First-principles data

monoclinic RbCuIrCl₆ [C2, #5] by r2SCAN+rVV10 shifted to the HSE06 gap → calculated E_onset − E_g 0.06 eV, threshold energy for direct absorption of 10 per micrometer 1.88 eV, theoretical maximum power conversion efficiency of a 0.5 μm thick solar cell from direct absorption 20.9 %
hexagonal AcTeF [P6₃/mmc, #194] by r2SCAN shifted to the HSE06 gap with spin–orbit coupling → calculated E_onset − E_g 0.23 eV, threshold energy for direct absorption of 10 per micrometer 3.24 eV, direct optical absorption coefficient α at λ = 589 nm 1.5 per μm, theoretical maximum power conversion efficiency of a 0.5 μm thick solar cell from direct absorption 20.1 %
orthorhombic Sr₄MnN₄ [Pnma, #62] by r2SCAN shifted to the HSE06 gap → calculated E_onset − E_g 0.00 eV, threshold energy for direct absorption of 10 per micrometer 2.93 eV, direct optical absorption coefficient α at λ = 589 nm 0.52 per μm, theoretical maximum power conversion efficiency of a 0.5 μm thick solar cell from direct absorption 21.3 %
monoclinic KTiVCl₆ [C2/c, #15] by r2SCAN+U+rVV10 shifted to the HSE06 gap → calculated E_onset − E_g 0.02 eV, threshold energy for direct absorption of 10 per micrometer 2.38 eV, direct optical absorption coefficient α at λ = 589 nm 0.00 per μm, theoretical maximum power conversion efficiency of a 0.5 μm thick solar cell from direct absorption 7.5 %
trigonal RbLiRuF₆ [P312, #149] by r2SCAN shifted to the HSE06 gap → calculated E_onset − E_g 0.01 eV, threshold energy for direct absorption of 10 per micrometer 6.54 eV, direct optical absorption coefficient α at λ = 589 nm 0.00 per μm, theoretical maximum power conversion efficiency of a 0.5 μm thick solar cell from direct absorption 2.2 %
monoclinic Ba₄YNp₃O₁₂ [C2/m, #12] by r2SCAN shifted to the HSE06 gap → calculated E_onset − E_g 0.11 eV, threshold energy for direct absorption of 10 per micrometer 2.57 eV, direct optical absorption coefficient α at λ = 589 nm 0.00 per μm, theoretical maximum power conversion efficiency of a 0.5 μm thick solar cell from direct absorption 11.1 %
monoclinic gold monosulfide (AuS) [C2/m, #12] by r2SCAN+rVV10 shifted to the HSE06 gap → calculated E_onset − E_g 1.33 eV, threshold energy for direct absorption of 10 per micrometer 2.20 eV, direct optical absorption coefficient α at λ = 589 nm 5.6 per μm, theoretical maximum power conversion efficiency of a 0.5 μm thick solar cell from direct absorption 4.5 %
orthorhombic LiBaAgS₂ [Cmme, #67] by r2SCAN shifted to the HSE06 gap → calculated E_onset − E_g 0.23 eV, threshold energy for direct absorption of 10 per micrometer 3.59 eV, direct optical absorption coefficient α at λ = 589 nm 0.00 per μm, theoretical maximum power conversion efficiency of a 0.5 μm thick solar cell from direct absorption 11.3 %
monoclinic ordered AgGaTe₁.₅Se₀.₅ [C2, #5] by r2SCAN+rVV10 shifted to the HSE06 gap → calculated E_onset − E_g 0.17 eV, threshold energy for direct absorption of 10 per micrometer 2.31 eV, direct optical absorption coefficient α at λ = 589 nm 6.3 per μm, theoretical maximum power conversion efficiency of a 0.5 μm thick solar cell from direct absorption 28.9 %
rhombohedral Sr₂AuP [R3m, #160] by r2SCAN+rVV10 shifted to the HSE06 gap → calculated E_onset − E_g 0.16 eV, threshold energy for direct absorption of 10 per micrometer 1.59 eV, direct optical absorption coefficient α at λ = 589 nm 14 per μm, theoretical maximum power conversion efficiency of a 0.5 μm thick solar cell from direct absorption 24.1 %
rhombohedral BaPtF [R3̄m, #166] by r2SCAN shifted to the HSE06 gap with spin–orbit coupling → calculated E_onset − E_g 0.65 eV, threshold energy for direct absorption of 10 per micrometer 1.57 eV, theoretical maximum power conversion efficiency of a 0.5 μm thick solar cell from direct absorption 14.0 %
trigonal BaFeAtO₆ [P312, #149] by r2SCAN+U shifted to the HSE06 gap → calculated E_onset − E_g 0.34 eV, threshold energy for direct absorption of 10 per micrometer 3.53 eV, direct optical absorption coefficient α at λ = 589 nm 0.17 per μm, theoretical maximum power conversion efficiency of a 0.5 μm thick solar cell from direct absorption 13.1 %
tetragonal Na₄NpS₅ [I4/m, #87] by r2SCAN shifted to the HSE06 gap → calculated E_onset − E_g 0.24 eV, threshold energy for direct absorption of 10 per micrometer 1.90 eV, direct optical absorption coefficient α at λ = 589 nm 24 per μm, theoretical maximum power conversion efficiency of a 0.5 μm thick solar cell from direct absorption 25.0 %
orthorhombic Ca₂TaN₃ [Cmc2₁, #36] by r2SCAN shifted to the HSE06 gap → calculated E_onset − E_g 0.08 eV, threshold energy for direct absorption of 10 per micrometer 3.13 eV, direct optical absorption coefficient α at λ = 589 nm 0.00 per μm, theoretical maximum power conversion efficiency of a 0.5 μm thick solar cell from direct absorption 15.4 %
monoclinic Bi₂IrSe₄Cl [C2/m, #12] by r2SCAN+rVV10 shifted to the HSE06 gap → calculated E_onset − E_g 0.27 eV, threshold energy for direct absorption of 10 per micrometer 1.83 eV, direct optical absorption coefficient α at λ = 589 nm 21 per μm, theoretical maximum power conversion efficiency of a 0.5 μm thick solar cell from direct absorption 26.0 %
Mn2PtSe6 [C2/m] by r2SCAN+rVV10 shifted to the HSE06 gap → calculated E_onset − E_g 0.45 eV, threshold energy for direct absorption of 10 per micrometer 1.04 eV, direct optical absorption coefficient α at λ = 589 nm 50 per μm, theoretical maximum power conversion efficiency of a 0.5 μm thick solar cell from direct absorption 3.5 %